LaZn₂SnAs [P4/nmm] | PBE | formation energy from the elements: -0.47 eV atom⁻¹